Relaxed structures from a DFT study of B on Ga's site at the As core of the 90° Shockley partial in GaAs (F-43m)

They can include metastable forms and reference structures, such as a clean host or a free molecule. Learned potentials proposed many of the starting structures, and made any amorphous part.

The defect in the dipole's cell (As288BGa287, charge -3, net moment 1 μB), relaxed in r2SCAN:
576
Lattice="19.6274 -19.6999 0.0151 21.968 19.6999 -0.0305 0 0 16.0337" pbc="T T T"
Ga 22.712 -16 0.009
As 10.974 -10.291 0.009
As 20.325 -6.984 0
Ga 29.498 -6.204 -0.002
Ga 8.599 -6.124 0.01
As 29.555 -3.773 0.002
As 8.507 -3.665 0.014
Ga 3.812 -2.87 0.011
Ga 18.196 -2.875 -0.003
As 18.526 -0.428 -0.002
As 25.347 -0.414 -0.01
Ga 35.801 0.279 0.017
Ga 1.123 0.408 0.019
As 28.105 2.844 -0.008
As 35.387 2.751 -0.015
As 21.132 2.867 -0.007
Ga 30.532 3.556 0.004
Ga 23.467 3.699 -0.005
Ga 16.638 3.754 -0.005
As 30.579 6.062 -0.001
As 16.707 6.189 -0.004
As 23.579 6.157 -0.008
Ga 32.921 6.901 -0.016
Ga 19.003 6.993 -0.011
Ga 25.912 6.973 -0.005
As 19.022 9.438 -0.01
As 25.945 9.435 -0.01
Ga 14.418 10.254 -0.01
Ga 21.32 10.264 -0.016
Ga 28.276 10.251 -0.003
As 14.382 12.693 0.003
As 21.281 12.716 -0.019
As 28.249 12.718 -0.014
Ga 16.67 13.501 -0.012
Ga 23.582 13.54 -0.021
As 23.477 15.993 -0.026
As 32.236 -0.579 0.118
As 3.465 -0.418 0.075
Ga 7.914 0.399 0.053
Ga 13.886 0.62 0.267
Ga 11.642 0.614 1.302
As 12.245 -3.575 1.848
Ga 12.18 -6.062 1.937
As 28.742 -0.463 1.943
As 10.965 2.937 1.891
Ga 8.702 7.025 1.938
As 16.958 -16.839 2.001
Ga 19.257 -16.002 2.009
As 19.158 -13.545 2.007
As 26.044 -13.501 1.983
Ga 14.452 -12.772 2.011
Ga 21.462 -12.722 2.005
As 14.461 -10.281 2.003
As 21.435 -10.265 2.002
As 28.309 -10.245 1.979
Ga 30.62 -9.48 1.989
Ga 9.819 -9.412 2.016
Ga 16.794 -9.446 2.009
Ga 23.737 -9.431 2.002
As 30.618 -7.059 1.989
As 16.841 -6.974 2.014
As 23.771 -6.981 2
As 9.832 -6.912 2.008
Ga 19.179 -6.159 2.008
Ga 26.078 -6.166 1.993
Ga 32.892 -6.21 2.05
As 5.027 -3.674 2.024
As 19.314 -3.698 2.013
As 26.175 -3.717 1.991
Ga 21.657 -2.865 1.999
Ga 28.481 -2.909 1.991
Ga 35.113 -2.868 2.012
Ga 14.69 -2.815 1.977
As 34.645 -0.492 1.999
As 21.918 -0.413 2.015
Ga 17.497 0.409 2.031
Ga 24.252 0.427 1.995
Ga 39.296 0.404 1.966
As 31.702 2.709 2.036
As 4.235 2.871 1.997
As 17.71 2.868 2.001
As 24.61 2.872 2.002
Ga 34.143 3.509 1.994
Ga 20.015 3.695 2.003
Ga 26.986 3.677 2.01
Ga 6.488 3.758 1.957
Ga 13.207 3.828 1.962
As 34.093 6.033 1.986
As 27.075 6.145 2.002
As 13.266 6.247 1.991
As 20.124 6.152 1.996
Ga 29.438 6.916 2.014
Ga 15.567 7.007 1.992
Ga 22.435 6.984 1.997
As 15.57 9.443 1.993
As 22.471 9.443 1.993
As 29.463 9.413 1.998
Ga 17.866 10.25 1.992
Ga 24.786 10.27 1.993
As 17.828 12.69 1.988
As 24.761 12.731 1.989
Ga 20.11 13.529 1.982
Ga 27.081 13.564 1.993
As 19.991 15.974 1.964
Ga 22.272 16.81 1.97
As 21.988 19.268 1.979
As 32.864 -3.788 2.064
Ga 7.347 -2.795 2.061
As 15.207 -0.402 2.057
Ga 31.119 0.262 2.12
Ga 4.658 0.422 2.064
As 7.042 -0.338 2.199
As 11.753 -0.362 3.629
Ga 35.921 0.368 3.847
Ga 11.194 -2.754 3.908
Ga 27.68 0.377 3.936
Ga 9.854 3.811 3.92
As 9.844 6.242 3.935
As 20.428 -16.829 4.016
Ga 22.718 -15.999 4.018
As 15.679 -13.55 4.01
As 22.613 -13.546 4.01
Ga 17.993 -12.723 4.011
Ga 24.904 -12.718 4.002
As 10.981 -10.28 4.016
As 17.972 -10.262 4.009
As 24.866 -10.271 4.002
Ga 27.162 -9.465 3.99
Ga 13.303 -9.403 3.998
Ga 20.289 -9.441 4.008
As 20.333 -6.984 4.008
As 27.167 -7.035 3.997
As 13.326 -6.909 3.978
Ga 29.477 -6.307 3.991
Ga 22.649 -6.152 4.005
Ga 15.683 -6.117 4.018
Ga 8.677 -6.012 4.019
As 29.483 -3.9 3.978
As 36.239 -3.76 3.999
As 22.773 -3.698 4.005
As 15.785 -3.649 4.029
As 8.704 -3.501 4.026
Ga 3.779 -2.88 4.014
Ga 18.173 -2.856 4.021
Ga 25.092 -2.871 3.998
As 3.458 -0.422 4.016
As 25.355 -0.421 3.995
As 38.254 -0.434 3.987
Ga 1.137 0.415 3.998
Ga 14.05 0.397 4.043
Ga 20.843 0.417 4.048
As 28.149 2.815 4.012
As 35.44 2.816 3.991
As 14.277 2.874 3.952
As 21.142 2.868 4.008
As 7.571 3.002 3.987
Ga 16.572 3.693 3.994
Ga 23.476 3.702 4.005
Ga 37.742 3.687 3.977
As 30.601 6.055 4.034
As 16.671 6.151 3.997
As 23.591 6.165 3.999
Ga 32.941 6.917 3.99
Ga 12.134 7.034 3.994
Ga 18.975 6.966 3.996
Ga 25.924 6.99 4
As 19.005 9.417 3.993
As 12.129 9.458 3.996
As 25.968 9.46 3.995
Ga 14.435 10.234 4.006
Ga 21.303 10.254 3.994
Ga 28.306 10.287 3.996
As 14.416 12.66 4.018
As 21.268 12.707 3.989
As 28.31 12.776 3.99
Ga 16.691 13.505 3.997
Ga 23.568 13.534 3.989
As 23.448 15.986 3.983
Ga 18.863 16.809 3.984
Ga 31.716 -3.032 4.122
As 18.501 -0.409 4.086
Ga 30.595 3.546 4.053
Ga 8.074 0.613 4.286
As 31.234 -0.629 4.55
Ga 10.312 0.606 5.325
As 28.958 -0.594 5.773
As 34.912 -0.465 5.88
As 10.937 2.932 5.902
As 16.964 -16.83 6.025
Ga 19.266 -16.001 6.026
As 19.162 -13.541 6.021
As 26.041 -13.498 6.022
Ga 14.503 -12.718 6.013
Ga 21.467 -12.721 6.019
As 21.436 -10.263 6.015
As 14.485 -10.244 6.001
As 28.311 -10.248 5.994
Ga 30.613 -9.458 6.018
Ga 9.82 -9.41 6.02
Ga 16.816 -9.43 6.013
Ga 23.738 -9.433 6.006
As 16.861 -6.968 6.008
As 23.772 -6.983 6.01
As 30.614 -7.033 6.021
As 9.83 -6.913 6.022
Ga 32.915 -6.261 6.047
Ga 19.197 -6.154 6.014
Ga 26.081 -6.18 6.005
Ga 12.177 -6.062 6.002
As 5.002 -3.701 6.008
As 19.336 -3.698 6.014
As 26.169 -3.735 6.007
As 12.231 -3.571 6.001
Ga 28.478 -2.985 5.968
Ga 21.681 -2.865 6.022
Ga 35.099 -2.93 5.992
Ga 7.308 -2.815 6.008
As 21.991 -0.417 6.028
Ga 24.321 0.426 6.019
Ga 39.344 0.42 5.984
As 4.227 2.878 6.013
As 17.683 2.866 6.005
As 24.624 2.877 6.008
Ga 13.226 3.726 5.965
Ga 20.001 3.688 6.002
Ga 26.993 3.683 5.991
Ga 34.253 3.659 6.009
Ga 6.491 3.76 6.016
As 20.116 6.147 6
As 34.154 6.132 5.999
As 13.252 6.176 5.984
As 27.079 6.15 6.003
Ga 29.436 6.937 6.017
Ga 8.706 7.015 5.958
Ga 15.548 6.982 6.002
Ga 22.428 6.979 5.997
As 15.564 9.424 6.014
As 22.466 9.436 5.996
As 29.461 9.427 6.004
Ga 17.864 10.233 5.998
Ga 24.781 10.261 5.995
As 17.836 12.674 5.993
As 24.752 12.718 5.991
Ga 20.117 13.528 5.998
Ga 27.068 13.545 5.986
As 20.005 15.978 6.001
Ga 22.287 16.819 6
As 22.047 19.283 6.002
As 32.877 -3.841 6.112
Ga 14.643 -2.785 6.054
As 6.758 -0.402 6.091
Ga 4.477 0.413 6.057
Ga 17.309 0.42 6.077
As 31.925 2.784 6.079
As 14.919 -0.332 6.198
Ga 32.642 0.391 6.254
As 10.202 -0.388 7.632
Ga 10.817 -2.778 7.908
Ga 27.95 0.401 7.93
Ga 35.946 0.36 7.9
Ga 9.867 3.782 7.923
As 20.43 -16.827 8.037
Ga 22.717 -15.995 8.031
As 15.676 -13.544 8.026
As 22.622 -13.535 8.024
Ga 17.994 -12.718 8.027
Ga 24.903 -12.67 8.014
As 10.982 -10.269 8.029
As 17.972 -10.254 8.023
As 24.883 -10.227 8.013
Ga 13.313 -9.429 8.01
Ga 20.293 -9.433 8.022
Ga 27.187 -9.418 7.999
As 13.357 -6.951 7.986
As 20.34 -6.972 8.023
As 27.217 -6.974 8.011
Ga 29.525 -6.176 8.026
Ga 8.599 -6.123 8.027
Ga 15.706 -6.145 8.015
Ga 22.663 -6.143 8.021
As 36.196 -3.789 8.015
As 8.506 -3.664 8.029
As 15.837 -3.687 8.01
As 22.814 -3.686 8.029
As 29.584 -3.727 8.019
Ga 3.818 -2.869 8.032
Ga 18.2 -2.87 8.018
Ga 25.156 -2.857 8.033
As 18.532 -0.423 8.016
As 25.532 -0.415 7.962
As 38.257 -0.44 7.985
Ga 20.858 0.418 8.008
As 28.196 2.85 7.974
As 35.44 2.805 8.016
As 7.626 2.883 7.997
As 21.133 2.87 8.007
As 14.352 3.003 8.001
Ga 23.468 3.704 8.001
Ga 37.745 3.69 8.009
Ga 16.633 3.757 8.008
As 30.609 6.07 8.017
As 9.837 6.217 7.958
As 16.704 6.191 8.005
As 23.578 6.161 8.003
Ga 32.942 6.932 8.006
Ga 12.134 7.002 7.987
Ga 19 6.994 8.004
Ga 25.911 6.975 8.001
As 12.129 9.433 7.998
As 19.022 9.436 8.003
As 25.946 9.438 8.001
Ga 14.425 10.235 8.025
Ga 21.32 10.264 8.002
Ga 28.275 10.257 8.003
As 21.285 12.715 8.001
As 28.249 12.723 7.997
Ga 16.687 13.478 7.993
Ga 23.586 13.541 8
As 23.484 15.994 7.998
Ga 18.828 16.795 8.006
As 3.48 -0.416 8.11
Ga 1.147 0.416 8.068
Ga 7.912 0.4 8.073
Ga 30.622 3.563 8.059
As 14.398 12.671 8.058
Ga 31.904 -3.022 8.217
Ga 13.88 0.621 8.285
As 32.482 -0.629 8.517
Ga 11.639 0.612 9.319
As 34.716 -0.618 9.758
As 12.243 -3.574 9.865
As 10.963 2.935 9.908
As 16.967 -16.833 10.042
Ga 19.268 -15.995 10.041
As 19.163 -13.539 10.032
As 26.046 -13.496 10.003
Ga 14.457 -12.769 10.031
Ga 21.469 -12.713 10.027
As 14.464 -10.278 10.023
As 21.447 -10.255 10.024
As 28.308 -10.238 10.002
Ga 30.612 -9.473 10.017
Ga 9.82 -9.406 10.037
Ga 16.796 -9.443 10.028
Ga 23.751 -9.417 10.023
As 16.845 -6.971 10.033
As 23.798 -6.965 10.023
As 30.606 -7.048 10.029
As 9.832 -6.908 10.026
Ga 19.184 -6.154 10.026
Ga 12.18 -6.059 9.956
Ga 26.11 -6.141 10.022
As 5.032 -3.674 10.043
As 19.322 -3.693 10.032
As 26.27 -3.692 10.044
Ga 35.052 -3.032 10.046
Ga 21.668 -2.858 10.019
Ga 14.687 -2.813 9.993
As 21.979 -0.409 10.007
As 28.87 -0.445 10.016
Ga 17.494 0.412 10.043
Ga 24.346 0.422 9.968
Ga 39.273 0.411 10.02
As 4.239 2.874 10.02
As 17.709 2.871 10.012
As 24.625 2.874 9.993
Ga 34.131 3.522 10.023
Ga 20.014 3.699 10.014
Ga 26.997 3.669 9.991
Ga 6.489 3.761 9.978
Ga 13.206 3.825 9.979
As 34.096 6.041 10.005
As 27.081 6.142 9.995
As 13.266 6.243 10.008
As 20.123 6.155 10.01
Ga 29.433 6.943 10.011
Ga 8.701 7.029 9.96
Ga 15.572 6.99 10.011
Ga 22.435 6.985 10.009
As 15.582 9.42 10.016
As 22.472 9.442 10.008
As 29.46 9.431 10.004
Ga 17.873 10.241 10.008
Ga 24.788 10.268 10.007
As 17.836 12.68 10.003
As 24.764 12.729 10.007
Ga 20.116 13.522 10.004
Ga 27.083 13.563 10.01
As 20.01 15.971 9.997
Ga 22.286 16.813 9.996
As 21.971 19.27 10.013
Ga 32.89 -6.262 10.111
Ga 28.609 -2.892 10.078
Ga 7.35 -2.795 10.079
As 15.205 -0.401 10.072
Ga 4.665 0.425 10.095
As 31.703 2.714 10.121
As 7.047 -0.339 10.222
As 32.779 -3.846 10.353
Ga 31.206 0.259 10.366
As 11.754 -0.363 11.647
Ga 11.194 -2.754 11.926
Ga 9.854 3.808 11.938
As 20.437 -16.826 12.041
Ga 22.727 -15.989 12.04
As 15.652 -13.58 12.033
As 22.625 -13.532 12.03
Ga 17.974 -12.74 12.033
Ga 24.916 -12.694 12.022
As 10.979 -10.287 12.035
As 17.964 -10.275 12.028
As 24.895 -10.239 12.022
Ga 13.297 -9.409 12.019
Ga 20.285 -9.445 12.026
Ga 27.195 -9.407 12.012
As 20.336 -6.985 12.024
As 27.235 -6.958 12.022
As 13.324 -6.913 11.996
Ga 29.547 -6.153 12.035
Ga 15.68 -6.12 12.034
Ga 22.654 -6.146 12.021
Ga 8.677 -6.012 12.038
As 36.247 -3.787 12.026
As 15.781 -3.65 12.043
As 22.793 -3.692 12.018
As 8.705 -3.501 12.045
Ga 3.784 -2.881 12.034
Ga 18.166 -2.854 12.03
Ga 25.12 -2.86 12.018
As 3.448 -0.424 12.038
As 25.39 -0.409 12
As 38.077 -0.446 11.959
Ga 35.638 0.305 11.998
Ga 1.123 0.414 12.028
Ga 20.859 0.417 12.034
Ga 27.721 0.42 11.993
As 35.377 2.773 12.014
As 14.28 2.872 11.967
As 21.145 2.869 12.013
As 28.115 2.86 12.017
As 7.572 3 12.005
Ga 16.575 3.688 12.012
Ga 23.481 3.699 12.005
Ga 37.703 3.652 12.008
As 16.677 6.142 12.017
As 30.574 6.11 12.033
As 9.844 6.239 11.952
As 23.592 6.162 12.007
Ga 32.929 6.908 12.017
Ga 12.134 7.027 12.01
Ga 18.978 6.965 12.015
Ga 25.927 6.982 12.005
As 12.129 9.449 12.013
As 19.008 9.417 12.015
As 25.969 9.454 12.006
Ga 14.443 10.195 12.029
Ga 21.307 10.25 12.013
Ga 28.304 10.29 12.01
As 21.271 12.703 12.011
As 28.31 12.778 12.006
Ga 16.689 13.48 12.011
Ga 23.571 13.53 12.008
As 23.457 15.984 12.005
Ga 18.852 16.813 11.995
As 29.809 -3.704 12.057
B 31.824 -3.051 12.125
As 18.51 -0.408 12.087
Ga 14.051 0.396 12.059
Ga 30.523 3.631 12.078
As 14.427 12.609 12.052
As 32.201 -0.964 12.228
Ga 8.08 0.612 12.306
Ga 10.315 0.605 13.344
As 32.775 -3.815 13.878
As 10.94 2.93 13.919
As 16.942 -16.848 14.039
Ga 19.249 -16.011 14.04
As 19.152 -13.551 14.037
As 26.041 -13.498 14.038
Ga 14.44 -12.786 14.033
Ga 21.46 -12.723 14.034
As 14.457 -10.292 14.017
As 21.437 -10.263 14.03
As 28.308 -10.25 14.01
Ga 16.79 -9.458 14.028
Ga 30.607 -9.467 14.028
Ga 9.818 -9.414 14.038
Ga 23.742 -9.423 14.02
As 16.846 -6.989 14.022
As 23.783 -6.971 14.024
As 30.604 -7.048 14.035
As 9.83 -6.916 14.039
Ga 19.183 -6.165 14.025
Ga 32.882 -6.232 14.023
Ga 12.175 -6.064 14.019
Ga 26.093 -6.148 14.018
As 5.005 -3.705 14.027
As 19.32 -3.707 14.021
As 26.238 -3.702 14.005
As 12.231 -3.573 14.018
Ga 21.662 -2.871 14.019
Ga 28.564 -2.889 14.006
Ga 35.054 -2.949 13.985
Ga 7.31 -2.816 14.027
As 34.674 -0.562 14.037
As 21.968 -0.421 14.025
As 28.755 -0.447 14.009
Ga 24.287 0.431 14.006
Ga 39.222 0.388 13.983
As 31.665 2.651 14.03
As 4.232 2.876 14.03
As 17.688 2.864 14.022
As 24.603 2.879 14.02
Ga 34.086 3.48 14.031
Ga 13.23 3.722 13.982
Ga 20.009 3.684 14.016
Ga 26.963 3.694 14.022
Ga 6.493 3.76 14.033
As 34.082 6.014 14.015
As 20.12 6.144 14.017
As 13.255 6.17 13.999
As 27.068 6.158 14.02
Ga 8.704 7.014 13.972
Ga 15.553 6.97 14.024
Ga 22.435 6.972 14.014
Ga 29.421 6.955 14.038
As 15.572 9.408 14.038
As 22.469 9.43 14.014
As 29.454 9.438 14.023
Ga 17.865 10.237 14.019
Ga 24.785 10.253 14.012
As 17.829 12.679 14.022
As 24.753 12.712 14.008
Ga 20.109 13.53 14.011
Ga 27.069 13.54 14.005
As 20.001 15.981 14.007
Ga 22.279 16.822 14.009
As 21.971 19.28 13.998
Ga 14.642 -2.786 14.07
As 6.759 -0.404 14.107
Ga 31.139 0.145 14.116
Ga 4.479 0.412 14.07
Ga 17.318 0.418 14.086
As 14.925 -0.333 14.211
As 10.205 -0.388 15.65
Ga 10.818 -2.779 15.925
Ga 9.869 3.781 15.938
As 20.425 -16.833 16.043
As 15.652 -13.57 16.038
As 22.617 -13.542 16.037
Ga 17.972 -12.734 16.039
Ga 24.897 -12.677 16.029
As 17.959 -10.268 16.036
As 24.874 -10.236 16.028
Ga 13.303 -9.444 16.023
Ga 20.28 -9.443 16.033
Ga 27.176 -9.431 16.014
As 13.353 -6.962 16.001
As 27.195 -6.992 16.023
Ga 15.701 -6.153 16.029
Ga 22.645 -6.153 16.028
As 36.17 -3.773 16.017
As 15.834 -3.693 16.025
As 22.781 -3.698 16.024
Ga 31.832 -2.95 16.016
Ga 25.111 -2.866 16.008
As 38.175 -0.447 16.011
Ga 20.849 0.417 16.018
Ga 27.673 0.409 15.99
As 7.628 2.882 16.012
As 14.356 3.003 16.019
Ga 37.688 3.66 16.01
As 9.839 6.215 15.971
Ga 12.136 6.998 15.999
As 12.13 9.427 16.005
Ga 18.802 16.801 15.996
